Calculated properties

r2SCAN ΔSCF run on GaN, lithium at the gallium position neighboring oxygen at the nitrogen position, charge -1, atom: Li with 3 N at 2.00 to 2.01 Å and 1 O at 2.12 Å, part of the defect (remark: such values missed their lab check, which had only other elements) finished: Li 1s BE shift referenced to the lithium-on-gallium defect with charge -2 = 0.93 eV, Li 1s initial-state CLS vs. Li_Ga (q = -2) = 0.83 eV, final-state component of the Li 1s CLS (vs. Li_Ga with q = -2) = 0.10 eV